First-principles data

Formula	Case	Method	Remark	Result
a free-standing (111) film of 5 cation layers cut from monoclinic (P21/c) Hf0.5Zr0.5O2	Hf and Zr in alternate planes, with 1 HF taken up on each face per 49 Å² cell	r²SCAN+rVV10	not checked against measurements	mean cation q_Bader (cation layer 1 from the surface, two-face average) 2.66 e; mean cation q_Bader (cation layer 2 from the surface, two-face average) 2.66 e; mean cation q_Bader (cation layer 3 from the surface, two-face average) 2.66 e
free-standing (101) slab of nonpolar orthorhombic (Pbcn) HfO2 with 12 cation layers	indexed on a 4.9 × 5.7 × 5.2 Å cell, bare	r²SCAN+rVV10	not checked against measurements	mean cation q_Bader (cation layer 1 from the surface, two-face average) 2.61 e; mean cation q_Bader (cation layer 2 from the surface, two-face average) 2.64 e; mean cation q_Bader (cation layer 3 from the surface, two-face average) 2.65 e; mean cation q_Bader (cation layer 4 from the surface, two-face average) 2.67 e; mean cation q_Bader (cation layer 5 from the surface, two-face average) 2.67 e; mean cation q_Bader (cation layer 6 from the surface, two-face average) 2.67 e
free-standing α-Al2O3(01-12) thin film (corundum, R-3c, 6 cation layers)	indexed on a 4.8 × 4.8 × 13.0 Å cell, bare	r²SCAN+rVV10	not checked against measurements	mean cation q_Bader (cation layer 1 from the surface, two-face average) 2.50 e; mean cation q_Bader (cation layer 2 from the surface, two-face average) 2.51 e; mean cation q_Bader (cation layer 3 from the surface, two-face average) 2.52 e
freestanding (001)-oriented monoclinic ZrO2 (P21/c) thin film with a thickness of 6 cation layers	with 3 H2O taken up on each face per 27 Å² cell	r²SCAN+rVV10	not checked against measurements; some molecules are loosely bound and turn easily; sensitive to the arrangement of H	avg. cation Bader charge, cation layer no. 1 from higher-vacuum-level surface 2.68 e; avg. cation Bader charge, cation layer no. 2 from higher-vacuum-level surface 2.67 e; avg. cation Bader charge, cation layer no. 3 from higher-vacuum-level surface 2.67 e; avg. cation Bader charge, cation layer no. 4 from higher-vacuum-level surface 2.67 e; avg. cation Bader charge, cation layer no. 5 from higher-vacuum-level surface 2.68 e; avg. cation Bader charge, cation layer no. 6 from higher-vacuum-level surface 2.70 e
free-standing (001)-oriented anatase TiO2 film (I41/amd, 6 cation layers thick)	2×2 cell, with 3 HF taken up on each face per 57 Å² cell	r²SCAN+rVV10	not checked against measurements	mean cation q_Bader (cation layer 1 from the surface, two-face average) 2.37 e; mean cation q_Bader (cation layer 2 from the surface, two-face average) 2.36 e; mean cation q_Bader (cation layer 3 from the surface, two-face average) 2.36 e
unsupported w-GaN(0001) film (P6_3mc, 10 cation layers)	2×2 cell, with 3 × (OH⁻ added on the positive face and H⁺ added on the negative face) per 35 Å² cell	r²SCAN+rVV10	not checked against measurements	average Bader charge on the cations of cation plane 1, counting from the surface with positive polarization charge 1.69 e; average Bader charge on the cations of cation plane 2, counting from the surface with positive polarization charge 1.62 e; average Bader charge on the cations of cation plane 3, counting from the surface with positive polarization charge 1.62 e; average Bader charge on the cations of cation plane 4, counting from the surface with positive polarization charge 1.62 e; average Bader charge on the cations of cation plane 5, counting from the surface with positive polarization charge 1.62 e; average Bader charge on the cations of cation plane 6, counting from the surface with positive polarization charge 1.62 e
a free-standing (110) film of 5 cation layers cut from rock salt (Fm-3m) ZnO	bare	r²SCAN+rVV10	not checked against measurements	mean cation q_Bader (cation layer 1 from the surface, two-face average) 1.23 e; mean cation q_Bader (cation layer 2 from the surface, two-face average) 1.30 e; mean cation q_Bader (cation layer 3 from the surface, two-face average) 1.33 e
a free-standing (100) film of 6 cation layers cut from β (C2/m) Ga2O3	indexed on a 12.2 × 3.0 × 5.8 Å cell, 2×1 cell, with 1 NH3 taken up on each face per 35 Å² cell	r²SCAN+rVV10	not checked against measurements	mean cation q_Bader (cation layer 1 from the surface, two-face average) 1.92 e; mean cation q_Bader (cation layer 2 from the surface, two-face average) 1.96 e; mean cation q_Bader (cation layer 3 from the surface, two-face average) 1.96 e